Computed values

Q: What does r2SCAN give for CoCu8 in I4/mmm?
A: The total magnetic moment per atom is 0.20 μB/atom.

Task: estimate the AM05 result for neutral cobalt on the selenium site (CoSe) in Co3C2Se2O10 in C2/m (supercell size: 34 atoms) (remark: doubtful: the moment doesn't fit the electron count, so bands are partly filled on this k-mesh).
Answer: computed gap between the highest occupied and lowest unoccupied levels 0.000 eV

Task: estimate the HSEsol result for Zr6Al2GaN3 in C2/m.
Answer: V/N 15.9 Å^3/atom

Q: What does r2SCAN give for a neutral In vacancy in CaAg5In in I-4m2 (28-atom cell, from the pure elements)?
A: The formation energy E_f is 1.48 eV.

Task: estimate the r2SCAN+rVV10 result for TaMoS2Se2 in Pmc21.
Answer: average DOS within approximately ±0.4 eV of the Fermi level 0.469 states/eV per atom

Q: What does PBEsol+SOC give for the (110) surface of Ti4CrPd3 in P4/mmm (4.1 Å film)?
A: The work function is 4.02 eV.

Q: What does PBEsol give for a neutral Zr vacancy in ZrCoPt2 in P4/mmm (32-atom cell, from the pure elements)?
A: The formation energy E_f is 4.76 eV.

Q: What does MGGAC give for the (101) surface of PrZnSbO in P4/nmm (3.7 Å film)?
A: The highest spin magnetic moment among all atomic sites is 1.933 Bohr magnetons.

Q: What does r2SCAN give for a zinc atom occupying a ruthenium lattice site (ZnRu) in Ba2LaRuO6 in R-3 (substituted fraction x = 1/4) (remark: not the ground state; doubtful)?
A: The total magnetic moment per cell is 8.074 Bohr magnetons.

Q: What does optB86b-vdW give for a rhenium atom occupying a tantalum lattice site (ReTa) (site 2 of 2) in anosovite-type Ta3N5 (substituted fraction x = 1/18) (remark: doubtful: it includes the strain energy of another functional's geometry)?
A: The substitution energy E_sub is 4.55 eV.

Task: estimate the r2SCAN result for a (001)-oriented film of ZrTi3Nb3 (approximately 15 Å thick, indexed in the unit cell of the ordered structure).
Answer: work function 3.25 eV

Q: What does HSE06 give for KTlSe2 in I4/mcm?
A: The ΔEf is -0.74 eV/atom.

Task: estimate the HSE06 result for a potassium atom occupying a vanadium lattice site (K(V)) in L12 VPd3 (substituted fraction x = 1/8).
Answer: average DOS within approximately ±0.4 eV of the Fermi level 0.623 states/eV per atom, spin polarization around the Fermi energy 39.32 %, total magnetic moment per cell 12.09 Bohr magnetons and highest spin magnetic moment among all atomic sites 2.120 Bohr magnetons

Q: What does HSE06 give for the (0001) surface plane of RhCu3Ga3 in P6_3/m (8.2 Å thick) (remark: doubtful: it includes the strain energy of another functional's geometry)?
A: The E_surf is 1.00 J m-2.

Q: What does PBEsol give for the (10-10) surface plane of Mn2ZnC in P6_3/mmc (4.9 Å thick)?
A: The average DOS within approximately ±0.2 eV of the Fermi level is 0.701 states/eV per atom and the highest spin magnetic moment among all atomic sites is 2.419 Bohr magnetons.

Q: What does HSE06 give for the (100) surface of AgCu in P4/nmm (5.7 Å film)?
A: The average DOS within approximately ±0.2 eV of the Fermi level is 0.272 states/eV per atom.

Task: estimate the HSE06 result for ScGaAl4N6 in P3m1.
Answer: computed max. energy gap near EF 3.962 eV and computed gap between the highest occupied and lowest unoccupied levels 3.962 eV

Task: estimate the r2SCAN+rVV10 result for Pt7Cu in Fm-3m.
Answer: average DOS within approximately ±0.4 eV of the Fermi level 1.119 states/eV per atom

Task: estimate the HSE12s result for a neutral rhodium-site vacancy (VRh) (site 2 of 2) in FeRh2Co in I-4m2 (supercell size: 32 atoms).
Answer: average DOS within approximately ±0.4 eV of the Fermi level 0.479 states/eV per atom, spin polarization around the Fermi energy -46.95 %, total magnetic moment per cell 56.37 Bohr magnetons and highest spin magnetic moment among all atomic sites 3.667 Bohr magnetons

Task: estimate the PBEsol result for Ti4IrRh in P4/mmm.
Answer: V/N 14.9 Å^3/atom

Q: What does PBEsol give for the (010) surface plane of BaAsF in C2/m (6.7 Å thick)?
A: The E_vac − E_VBM is 2.70 eV.

Task: estimate the HSE06 result for the (11-20) surface of Hg2ZnSTe2 in P3m1 (4.4 Å film).
Answer: E_vac − E_VBM 5.84 eV

Task: estimate the r2SCAN result for an antimony atom occupying a tin lattice site (SbSn) in Mg2CoSn in P6_3/mmc (substituted fraction x = 1/8).
Answer: substitution energy E_sub -0.54 eV

Task: estimate the HISS+SOC result for the (100) surface plane of stannite Ag2CdGeSe4 in I-42m (5.9 Å thick).
Answer: electron affinity (EA) 4.22 eV